We ran HSE06 hybrid DFT on WMn2P12 (space group C2/c) and found that its computed electronic band gap is 0.5 eV.
We ran HSE06 with spin-orbit coupling on Bi4CdTe7 (space group P-3m1) and found that its computed electronic band gap is 0.1 eV.
When CsI₂Br (space group R3m) is calculated with G0W0 with spin-orbit coupling, the computed electronic band gap is 3.5 eV.
When Ba₂Se₃S (space group Fmm2) is calculated with G0W0 with spin-orbit coupling, the computed electronic band gap is 2.4 eV.
When Pb₂OF₂ (space group Ibam) is calculated with HSE06 hybrid DFT, the computed electronic band gap is 3.8 eV.
We ran HSE06 hybrid DFT on Rb₅Ag₃Cr₄O₁₆ (space group P3̄m1) and found that its computed electronic band gap is 3.6 eV.
When YbRh6P4 (space group P-6m2) is calculated with r2SCAN meta-GGA, the computed electronic band gap is 0.0 eV.
When GeIr₂Se₂S (space group Pc) is calculated with r2SCAN+rVV10, the computed electronic band gap is 0.2 eV.
When BaCuGe (space group P63/mmc) is calculated with r2SCAN meta-GGA, the computed electronic band gap is 0.0 eV.
When CsAlSe2 (space group C2/c) is calculated with HSE06 hybrid DFT, the computed electronic band gap is 3.9 eV.
When RbB₂F₇ (space group Cm) is calculated with HSE06 hybrid DFT, the computed electronic band gap is 10.3 eV.
We ran DFT (PBEsol) on Tm₄RhHg₃ (space group P4/mmm) (remark: 4f levels left out) and found that its computed electronic band gap is 0.0 eV.
When NaLuO2 (space group R-3m) is calculated with HSE06 hybrid DFT, the computed electronic band gap is 5.7 eV.
When BaNbO3F (space group Cmc21) (start: r²SCAN) is calculated with GW (G0W0@r2SCAN), the computed electronic band gap is 5.3 eV.
We ran HSE06 hybrid DFT on δ-Al(OH)₃ and found that its computed electronic band gap is 7.9 eV.
When Li₂MgSi (space group Fm3̄m) is calculated with r2SCAN meta-GGA, the computed electronic band gap is 0.0 eV.